First-principles data

According to ωB97M-V//ωB97X-D3(BJ), the exchange reaction NbI5(g) + TiCl4(g) → NbClI4(g) + TiCl3I(g) (remark: not checked against measurements) has a heat of reaction ΔH at 298 K of 0.5 kJ/mol, a ΔGr at 1 bar and 100 °C of -6.3 kJ/mol, a ΔGr at 1 bar and 200 °C of -8.2 kJ/mol, a ΔGr at 1 bar and 300 °C of -10.2 kJ/mol and a ΔGr at 1 bar and 400 °C of -12.2 kJ/mol.
According to RPBE//r²SCAN+rVV10, the removal of one surface atom as SiF(g) on 4H-SiC(000-1) (top C atoms each bonded to one H) after replacing 9.2 H/nm² with F (simulation cell with a 0.98 nm² cross-section parallel to the surface) (remark: not checked against measurements; a rebuilt layer, which a real surface needn't reach; an upper bound; on the hexagonally stacked one of this polytype's two terraces; this coverage is unstable against its neighbours, or a lower structure was missed) has an energy cost of removal at the easiest site found, with any ligands abstracted from the surface of 6.30 eV.
At the rev-vdW-DF2 level, CH2N(CH2)CH2CH2N(ads) on Ni2Al3(10-11) with Al termination shows a smallest bond length between C of the adsorbate and Al of the surface of 2.05 Å, a smallest bond length between N of the adsorbate and Al of the surface of 2.00 Å, a longest C–N bond in the adsorbed species of 1.53 Å and an adsorbate C–C bond length of 1.53 Å.
According to HSE06, the N–Zn complex (N_O–Zn_Al) in α-aluminium oxide (R-3c) (charge 0, spin 1, about C1 symmetry, nucleus: O with 4 Al at 1.86 to 1.99 Å, 2.61 Å from the atom with the most spin) has an isotropic ¹⁷O HFCC of -5.82 MHz, a ¹⁷O dipolar hyperfine coupling T (A∥ = a_iso + 2T) of -4.41 MHz, a quadrupolar coupling constant χ of oxygen-17 of 2.03 MHz, an asymmetry parameter of the electric-field-gradient (EFG) tensor of 0.41, a local spin population from Voronoi analysis of 0.046 electrons and an integrated s spin density inside the atomic PAW sphere of 0.002 electrons.
At the r²SCAN level, an O atom (bonded to 3 In and 1 Zn; 3.65 Å from the defect) at an O vacancy holding one H (charge +1; as H on metal; the missing O was bonded to 1 In and 3 Zn; nearest metals Zn at 2.0 Å, In at 2.2 Å, Zn at 2.3 Å, In at 3.0 Å and Zn at 3.1 Å) in amorphous indium-zinc oxide (1:1 In:Zn) (remark: not checked against measurements; a learned potential made the glass; includes a lasting rearrangement of the glass; without the cell's charged background, about 0.2 eV higher per unit of positive charge; with the core hole its sign may differ) shows an initial-state contribution to the O 1s binding energy shift from the average over O atoms in the defect-free film of -0.19 eV and an O 1s binding energy shift in the initial-state approximation, relative to the same atom without the defect of -0.05 eV.
At the TASK level, an As vacancy near the pseudomorphic Al0.25Ga0.75As/GaAs(001) interface (0.7 Å deep in GaAs, measured from interface 1, 4-fold coordinated by Ga) (remark: one site in one model; the defect moves or rebonds away from this site; not converged with the cell's size; the same calculation in HSE06 missed its lab check) shows a thermodynamic charge transition level ε(-1/-3) referenced to the GaAs valence band maximum of 0.80 eV.
According to r²SCAN, a Zn atom (bonded to 4 O at 1.89 to 2.23 Å) in amorphous phase of In-Ga-Zn-O with 1:2:1 cation stoichiometry (quenched structure 6, no defects) (remark: such values missed their lab check; a learned potential made the glass) has a zinc-67 quadrupolar coupling C_Q of 27.4 MHz and an EFG tensor asymmetry of 0.71.
At the DD-PBE0 level, F occupying the oxygen site in amorphous 2:2:1 In-Ga-Zn oxide (O site, originally CN = 4 with r(O–In) = 2.10, 2.11, 2.16, 2.65 Å) (remark: a learned potential made the glass; not checked against measurements; one site in one model; one of its charges may have a lower form; includes a lasting rearrangement of the glass) shows a (+/−) defect level below the bottom of the conduction band of 0.01 eV.
According to r²SCAN+rVV10//rev-vdW-DF2, the reaction Mo(PhMe)2* → Mo(PhMe)* + PhMe* on Mo(110) precovered with 9.1 NH per nm² (1.75 nm² cell) (remark: the same calculation in rev-vdW-DF2 missed its lab check on clean surfaces' barriers; the layer has a lower arrangement that the search missed; the path may rise further; only an estimate, as no saddle converged) has an intrinsic activation energy of the surface step, from the adsorbed reactant of 0.65 eV.
At the r²SCAN level, an O atom (bonded to 2 In and 2 Zn; 1.99 Å from the defect) at interstitial H (charge -1; as a hydroxyl; nearest metals Zn at 2.5 Å, Zn at 2.6 Å, Zn at 2.6 Å, In at 2.7 Å and In at 2.7 Å) in amorphous indium-zinc oxide (1:2 In:Zn) (remark: such values missed their lab check; a learned potential made the glass; it may ionize in a larger cell; metals trap two of the electrons, and in HSE06 such forms are almost never as stable as charge +1; includes a lasting rearrangement of the glass) shows a nuclear quadrupole coupling constant C_Q of ¹⁷O of 2.58 MHz and an EFG tensor asymmetry of 0.82.
At the r²SCAN level, a Zn atom (bonded to 4 O; 2.59 Å from the defect) at interstitial H (charge -1; as a hydroxyl; nearest metals Zn at 2.5 Å, Zn at 2.6 Å, Zn at 2.6 Å, Zn at 2.7 Å and In at 2.7 Å) in amorphous indium-zinc oxide (1:5 In:Zn) (remark: such values missed their lab check; a learned potential made the glass; it may ionize in a larger cell; metals trap two of the electrons, and in HSE06 such forms are almost never as stable as charge +1; includes a lasting rearrangement of the glass) shows a zinc-67 quadrupolar coupling C_Q of 20.0 MHz and an EFG tensor asymmetry of 0.60.
At the RPBE//rev-vdW-DF2 level, the reaction N2O* → NO* + N* on Rh(111) precovered with 2.5 Me-amd per nm² (1.57 nm² cell, Me-amd: N,N'-dimethylacetamidinate) (remark: the clean surface's cell may differ in width) shows a ΔΔE_TS (covered − clean, each vs. gas phase) of -0.03 eV.
According to r²SCAN ΔSCF on HSE06 geometries, a Si atom (bonded to 3 C at 1.86 to 1.88 Å and 1 Si at 2.18 Å; bonded to the added Si; 1.4 Å into the 4H-SiC from the interface at the C face (000-1) of 4H-SiC) at Si on C's site (charge 0; 0.4 Å into the 4H-SiC from the interface at the C face (000-1) of 4H-SiC) in a stack of SiO2 on the (0001) and (000-1) surfaces of 4H-SiC (remark: atoms' shifts narrowly missed their lab check; one small model of the interface; the frozen core made Si's shifts 12% too large in test molecules) has a Si 2p CLS vs. the mean BE inside defect-free 4H-SiC of -0.58 eV.
According to PBEsol on rescaled r²SCAN geometries, cleavage on the (111) plane of tungsten disilicide (I4/mmm) (C11b structure, cleaved between layers 0.37 Å apart, both surfaces Si-terminated) (remark: not checked against measurements) has a relaxed work of separation W_sep in the 1×1 surface cell (both surfaces combined) of 5.44 J m-2, an unrelaxed work of separation (both surfaces combined) of 5.96 J m-2 and a maximum traction under rigid separation (estimated at the r2SCAN peak-traction opening) of 42.1 GPa.
According to r²SCAN, interstitial F in V2N (P-31m) (most stable site, F next to 6 V and 8 N) has a q_Bader(F) of -0.86 e and a V_Bader(F) of 8.3 Å^3.
At the PBEsol ΔSCF on r²SCAN geometries level, a Ta atom (bonded to 4 N at 2.10 to 2.28 Å and 1 O at 2.16 Å; 2.3 Å from the defect's centre; in the electrode's outer plane) at an N vacancy (0.3 Å outside the electrode's outer plane) in a stack of amorphous HfO2 capacitor with TaN(001) electrodes and 4.8 excess O atoms per nm² (remark: atoms' shifts narrowly missed their lab check; one small model of the interface; the stack has a lower, rebuilt form; includes a wider rearrangement of the stack; atoms move off their sites) shows a Ta 4f core-level shift (CLS) referenced to the same atom in the defect-free cell of -0.59 eV, an initial-state term of ΔEB(Ta 4f) relative to the same atom in the defect-free model of -0.60 eV and a final-state contribution to the Ta 4f core-level shift relative to the same atom without the defect of 0.01 eV.
According to RPBE at r²SCAN's lattice, La on Ca's site next to O on F's site in CaF2 (Fm-3m) (charge 0, C3v symmetry, local vibrational mode: the only one, mainly a stretch of La-O) has a wave number within the harmonic approximation of 548 cm⁻¹.
At the HSE06 level, a Ge dangling bond (backed by three O) with added F near the interface of GeO2 on Ge(111) (5.9 Å into the amorphous GeO2 from interface 2) (remark: one site in one model; the site was built around H, so may be tight; a lower structure may be missing; not checked against measurements) shows a F binding energy, EF at the bottom of the Ge conduction band, reference interstitial F 5.9 Å into amorphous GeO2, positive when bound of 1.90 eV.
According to r²SCAN+rVV10 on rev-vdW-DF2 geometries, an ordered monolayer of the amine C12H27N (R-NH2 → RNH2*, R = dodecyl) on clean Ta(110) (3.72 molecules/nm², 2 per cell) (remark: this kind of calculation missed its lab check; such changes were mostly too negative) has a work function change upon coating of -2.73 eV.
At the r²SCAN on HSE06 geometries level, the B–Te complex (B_Si–Te_Si) in diamond cubic silicon (Fd-3m) (charge 0, spin 1/2, about Cs symmetry, nucleus: Si with 4 Si at 2.36 Å, 8.13 Å from the atom with the most spin) (remark: the cell is far too small for this state; sensitive to the k-mesh; the isotropic part lacks core polarization) shows a Si-29 contact hyperfine constant of -17.8 MHz and an anisotropic ²⁹Si hyperfine constant b (A∥ = a + 2b) of -0.21 MHz.
According to r²SCAN+rVV10, the reaction NH3(g) → NH2* + H* (dissociative adsorption; NH2 goes to the In atom and H to the N atom) at two top atoms that face each other across a trough (bare In and bare N) on adsorbate-free InN(10-10) (cell cross-section 1.61 nm² parallel to the surface) has a bond distance of the new N-In bond in the product state of 2.11 Å and a bond distance of the new H-N bond in the product state of 1.03 Å.
At the RPBE//rev-vdW-DF2 level, the reaction Ru(dmpd)2* → Ru(dmpd)* + dmpd* on Ru(0001) precovered with 1.3 dmpd per nm² (1.59 nm² cell, dmpd: 2,4-dimethylpentadienyl) (remark: any barrier to entering the layer is left out; the saddle is mainly another motion than the bond's breaking) shows a transition-state level on the energy profile, with the gas-phase reactant as zero of 3.17 eV.
At the RPBE level, an isolated F adatom on the bare NiAl(110) surface (remark: not checked against measurements) shows an adatom adsorption energy, E_ads = E(slab+atom) − E(slab) − E(atom) of -4.459 eV.
According to r²SCAN on HSE06 geometries, Si on Ga's site next to Si on Ga's site in zinc-blende GaP (F-43m) (charge +1, spin 1/2, about C2v symmetry, nucleus: Ga with 4 P at 2.35 to 2.39 Å, 3.78 Å from the atom with the most spin, mean of 4 alike) has a local spin population from Voronoi analysis of 0.003 electrons.